Task: estimate the r²SCAN result for tetragonal Ti3Rh2Ir (P4/mmm).
Answer: average atomic basin volume of titanium from Bader analysis 9.4 Å^3, average atomic basin volume of rhodium from Bader analysis 19.8 Å^3 and average atomic basin volume of iridium from Bader analysis 20.9 Å^3

Q: What does r2SCAN+rVV10 give for tetragonal PbAcInCl6 (P42nm)?
A: The average atomic basin volume of lead from Bader analysis is 24.6 Å^3, the average atomic basin volume of indium from Bader analysis is 30.9 Å^3, the average atomic basin volume of actinium from Bader analysis is 25.1 Å^3 and the average atomic basin volume of chlorine from Bader analysis is 37.0 Å^3.

Q: What does r2SCAN+U give for triclinic Sr2Co3O8 (P-1)?
A: The average atomic basin volume of strontium from Bader analysis is 17.0 Å^3, the average atomic basin volume of cobalt from Bader analysis is 6.9 Å^3 and the average atomic basin volume of oxygen from Bader analysis is 12.7 Å^3.

Q: What does r²SCAN give for hexagonal TiSnS2 (P63/mmc)?
A: The average atomic basin volume of titanium from Bader analysis is 9.5 Å^3, the average atomic basin volume of tin from Bader analysis is 27.7 Å^3 and the average atomic basin volume of sulfur from Bader analysis is 23.5 Å^3.

Q: What does r²SCAN give for Ra3Sc2AmO9 (P-3m1)?
A: The average atomic basin volume of radium from Bader analysis is 25.1 Å^3, the average atomic basin volume of scandium from Bader analysis is 8.6 Å^3, the average atomic basin volume of americium from Bader analysis is 13.2 Å^3 and the average atomic basin volume of oxygen from Bader analysis is 13.8 Å^3.

Q: What does r2SCAN+rVV10 give for triclinic C13H16I2N4O (P-1)?
A: The average atomic basin volume of carbon from Bader analysis is 9.6 Å^3, the average atomic basin volume of hydrogen from Bader analysis is 5.8 Å^3, the average atomic basin volume of oxygen from Bader analysis is 19.2 Å^3, the average atomic basin volume of nitrogen from Bader analysis is 12.5 Å^3 and the average atomic basin volume of iodine from Bader analysis is 53.4 Å^3.

Task: estimate the r²SCAN result for triclinic NiMo6Se8 (P1).
Answer: average atomic basin volume of nickel from Bader analysis 12.7 Å^3, average atomic basin volume of molybdenum from Bader analysis 14.0 Å^3 and average atomic basin volume of selenium from Bader analysis 27.0 Å^3

Q: What does r²SCAN give for LaNb2N3 (Immm)?
A: The average atomic basin volume of lanthanum from Bader analysis is 17.8 Å^3, the average atomic basin volume of niobium from Bader analysis is 12.6 Å^3 and the average atomic basin volume of nitrogen from Bader analysis is 12.0 Å^3.

Q: What does r2SCAN+rVV10 give for monoclinic AsOCl (P21/c)?
A: The average atomic basin volume of arsenic from Bader analysis is 17.6 Å^3, the average atomic basin volume of oxygen from Bader analysis is 15.2 Å^3 and the average atomic basin volume of chlorine from Bader analysis is 31.8 Å^3.

Task: estimate the r²SCAN result for Gd3Mg3TlIn2 (P-62m).
Answer: average atomic basin volume of gadolinium from Bader analysis 22.0 Å^3, average atomic basin volume of magnesium from Bader analysis 9.0 Å^3, average atomic basin volume of thallium from Bader analysis 50.9 Å^3 and average atomic basin volume of indium from Bader analysis 44.8 Å^3

Q: What does r²SCAN give for tetragonal ScCoNiSi2 (I-4m2)?
A: The average atomic basin volume of scandium from Bader analysis is 10.8 Å^3, the average atomic basin volume of cobalt from Bader analysis is 13.7 Å^3, the average atomic basin volume of nickel from Bader analysis is 13.7 Å^3 and the average atomic basin volume of silicon from Bader analysis is 15.0 Å^3.

Q: What does r2SCAN+rVV10 give for Na3DyCl6 (P21/c)?
A: The average atomic basin volume of sodium from Bader analysis is 9.5 Å^3, the average atomic basin volume of dysprosium from Bader analysis is 14.9 Å^3 and the average atomic basin volume of chlorine from Bader analysis is 33.2 Å^3.

Task: estimate the r2SCAN+U result for orthorhombic EuNiB3O7 (Cmme).
Answer: average atomic basin volume of europium from Bader analysis 15.6 Å^3, average atomic basin volume of nickel from Bader analysis 8.5 Å^3, average atomic basin volume of boron from Bader analysis 1.2 Å^3 and average atomic basin volume of oxygen from Bader analysis 11.2 Å^3

Q: What does r²SCAN give for V4RuRh3 (Pmc21)?
A: The average atomic basin volume of vanadium from Bader analysis is 9.6 Å^3, the average atomic basin volume of ruthenium from Bader analysis is 17.3 Å^3 and the average atomic basin volume of rhodium from Bader analysis is 17.5 Å^3.

Task: estimate the r²SCAN result for Sc3Zr3NiTe2 (P-62m).
Answer: average atomic basin volume of scandium from Bader analysis 12.4 Å^3, average atomic basin volume of zirconium from Bader analysis 21.1 Å^3, average atomic basin volume of nickel from Bader analysis 25.4 Å^3 and average atomic basin volume of tellurium from Bader analysis 32.0 Å^3

Q: What does r²SCAN give for tetragonal Mg2NiIr3Ge4 (P-4m2)?
A: The average atomic basin volume of magnesium from Bader analysis is 6.5 Å^3, the average atomic basin volume of nickel from Bader analysis is 13.3 Å^3, the average atomic basin volume of iridium from Bader analysis is 25.1 Å^3 and the average atomic basin volume of germanium from Bader analysis is 15.5 Å^3.

Task: estimate the r²SCAN result for Ti5Pd6Zn (Immm).
Answer: average atomic basin volume of titanium from Bader analysis 10.6 Å^3, average atomic basin volume of palladium from Bader analysis 19.5 Å^3 and average atomic basin volume of zinc from Bader analysis 12.5 Å^3

Q: What does r2SCAN+U+rVV10 give for monoclinic WBr2Cl2 (C2/m)?
A: The average atomic basin volume of tungsten from Bader analysis is 13.9 Å^3, the average atomic basin volume of bromine from Bader analysis is 30.8 Å^3 and the average atomic basin volume of chlorine from Bader analysis is 29.4 Å^3.

Q: What does r²SCAN give for monoclinic Fe3GeC (C2/c)?
A: The average atomic basin volume of iron from Bader analysis is 10.3 Å^3, the average atomic basin volume of germanium from Bader analysis is 16.0 Å^3 and the average atomic basin volume of carbon from Bader analysis is 9.1 Å^3.

Q: What does r²SCAN give for trigonal Mn4FeGe3 (P-31m)?
A: The average atomic basin volume of manganese from Bader analysis is 12.3 Å^3, the average atomic basin volume of iron from Bader analysis is 11.4 Å^3 and the average atomic basin volume of germanium from Bader analysis is 16.8 Å^3.

Q: What does r2SCAN+rVV10 give for triclinic C10H12MnO4P (P-1)?
A: The average atomic basin volume of manganese from Bader analysis is 8.6 Å^3, the average atomic basin volume of hydrogen from Bader analysis is 6.8 Å^3, the average atomic basin volume of carbon from Bader analysis is 8.9 Å^3, the average atomic basin volume of phosphorus from Bader analysis is 13.7 Å^3 and the average atomic basin volume of oxygen from Bader analysis is 19.2 Å^3.

Q: What does r2SCAN+rVV10 give for KGdMgSe3 (Cmcm)?
A: The average atomic basin volume of potassium from Bader analysis is 22.4 Å^3, the average atomic basin volume of gadolinium from Bader analysis is 17.5 Å^3, the average atomic basin volume of magnesium from Bader analysis is 6.3 Å^3 and the average atomic basin volume of selenium from Bader analysis is 41.5 Å^3.

Q: What does r²SCAN give for Zr2PtAl (Amm2)?
A: The average atomic basin volume of zirconium from Bader analysis is 15.8 Å^3, the average atomic basin volume of platinum from Bader analysis is 28.8 Å^3 and the average atomic basin volume of aluminum from Bader analysis is 17.3 Å^3.

Q: What does r²SCAN give for rhombohedral CmAuAl4Ge2 (R-3m)?
A: The average Bader volume of Cm is 21.8 Å^3, the average atomic basin volume of gold from Bader analysis is 39.4 Å^3, the average atomic basin volume of aluminum from Bader analysis is 8.3 Å^3 and the average atomic basin volume of germanium from Bader analysis is 33.1 Å^3.